[DFT-HSE06] InGaZnO4 [P2/m, No. 10], Mn incorporated on the Ga sublattice (MnGa), ordered Ga/Zn rows, net charge +2, S = 1 spin state, roughly Cs-symmetric: total spin-up minus spin-down population of the Ga atoms = 0.01 electrons, total spin-up minus spin-down population of the In atoms = 0.01 electrons, total spin-up minus spin-down population of the Mn atoms = 2.05 electrons, total spin-up minus spin-down population of the O atoms = -0.06 electrons, total spin-up minus spin-down population of the Zn atoms = 0.00 electrons